1. Au2TlKI4 (space group I222, orthorhombic), -1.2% biaxial strain in the (010) plane: MN12-SX theoretical smallest direct gap 3.369 eV